## monoclinic Al2Ca4Si2O11 (space group C2, monoclinic)
PBE0 results
volume: 10.8 Å³ per atom

## CuPdF4 (space group C2/m)
r²SCAN results
density: 5.33 g/cm³
energy above competing phases: 8 meV/atom
cohesive energy: 3.51 eV/atom

## tetragonal ordered Mg0.2Hg0.8Te(210) surface (space group I-4, tetragonal)
r²SCAN results
surface energy: 0.19 J/m²

## Sr7Mg16RhP16 (space group Cm)
GGA-PBEsol results
shear modulus: 35 GPa
Young's modulus: 86 GPa

## rhombohedral HgPt2S3 (mercury platinum sulfide) (space group R-3m, rhombohedral), neutral vacancy on the S sublattice, sulfur-rich environment
r2SCAN+rVV10 results
formation energy: 2.45 eV

## Li5Ga4 (space group P-3m1), (0001) surface
r²SCAN results
adsorption energy of whole H2O in r2SCAN: -0.64 eV

## Zr2Zn2In (space group Cmmm), (001) surface
r²SCAN results
surface energy: 1.77 J/m²

## hexagonal Nb5N6 (niobium nitride) (space group P63/mcm, hexagonal), (20-23) surface
r²SCAN results
surface energy: 2.20 J/m²

## TiIrSi (space group Pnma), (210) surface
r²SCAN results
adsorption energy of whole H2O in r2SCAN: -1.03 eV

## LaAuO3 (space group Pbcm)
r²SCAN results
shear modulus: 51 GPa
Young's modulus: 133 GPa

## Td-WTe2
optB86b-vdW results
formation energy: -0.08 eV per atom
observed: formation enthalpy -38 kJ/mol (single crystal, 298.15 K, fluorine combustion calorimetry)

## rhombohedral ScHfN2 (scandium hafnium nitride) (space group R-3m, rhombohedral), (10-14) surface
r²SCAN results
surface energy: 1.55 J/m²

## CsHgScTe3 (space group Cmcm)
r2SCAN+rVV10 results
calculated band gap: 1.02 eV

## AlTa2O6 (space group P42/mnm), neutral O vacancy, O-rich
r²SCAN results
formation energy: 6.31 eV

## orthorhombic Ti2VO5 (titanium vanadium oxide) (space group Cmcm, orthorhombic)
r²SCAN results
shear modulus: 72 GPa
Young's modulus: 193 GPa

## monoclinic Ba2MnI6 (barium manganese iodide) (space group P21/c, monoclinic)
r2SCAN+U+rVV10 results
formation energy: -1.68 eV per atom

## Co14Ni (space group P42/mnm), interstitial H
r²SCAN results
binding energy of one added H atom: -0.55 eV
volume that one added H atom takes up: 2.3 Å³
change of the cell's net moment with one H atom added: -0.16 μB
net moment lost on adding one H atom: 0.16 μB

## Gd2OsAg (space group P4/mmm)
r²SCAN results
largest atomic moment: 7.11 μB
magnetisation: 1.88 T
size of the spin polarisation at Fermi level: 21 %
lead of parallel spins over the best other order: 7 meV per magnetic atom

## Pt2InTe3 (space group P-3m1)
r2SCAN+rVV10 results
volume: 24.9 Å³ per atom

## Zn3Mo2O9 (space group P21/m)
r²SCAN results
energy of a vacancy of O in a face: 3.98 eV

## SnSO4 (space group Pnma), (100) surface
band alignment in G0W0 (on r2SCAN's bands) results
remark: about 1.7 eV more on a face of like energy; the crystal distorts in a learned potential
barrier for electrons from rutile TiO2 by G0W0 at the most stable face: 1.58 eV

## orthorhombic Ti2CoNi5 intermetallic (space group Cmcm, orthorhombic)
r²SCAN results
bulk modulus: 207 GPa

## triclinic Hf15SnO32 (hafnium tin oxide) (space group P1, triclinic)
r²SCAN results
volume: 11.6 Å³ per atom

## cubic Ni6AlGe (nickel aluminum germanide) (space group Fm-3m, cubic), (331) surface
r²SCAN results
surface energy: 2.25 J/m²